Calculated properties

Calculations on HfNb5Pd4Al6 (Amm2) with PET-OMAD-S (machine-learned potential) yield a volume per atom of 17 Å^3/atom. Calculations on Sn(Fe) in iron(III) arsenate (Pmn21) (substitution level 1/4) with vdW-DF2 (remark: not the ground state) yield a M_tot per cell of 14 μB and a largest atomic spin magnetic moment of 3.869 μB. With PBEsol, we obtain for the (010) Hf2ZrRhAu2Al3 surface (Amm2) (film 11.6 angstroms in thickness) a surface energy per unit area of 2.1 J/m². With B3PW91, we obtain for Tl(In) in Sr3In2P4 (Pnnm) (Tl doping level: 25%) a computed largest gap near EF of 1.507 eV and a computed ε(lowest unoccupied) − ε(highest occupied) of 1.507 eV. Calculations on BeHg2ZnSeTe3 (Pm) with PBEsol+U (remark: doubtful: it includes the strain energy of another functional's geometry) yield a mixing energy relative to Hg3ZnSeTe3 and Be3ZnSeTe3 in the Pmm2 structure of 13.92 meV per atom. Calculations on Bi substituting for In in CsCl-type RhIn (Pm-3m) (1 in 16) with WC (remark: doubtful: it includes the strain energy of another functional's geometry) yield a ΔE_sub of 1.7 eV. With HSE06, we obtain for Sb(Te) (site 4 of 6) in Mg2Cd5HgTe8 (Cm) (Sb doping level: 12.5%) a computed largest gap near EF of 1.354 eV and a computed ε(lowest unoccupied) − ε(highest occupied) of 0.000 eV. Calculations on Sn3SiGe4C8 (Fmm2) with r2SCAN yield a ΔHf of 0.4 eV atom⁻¹.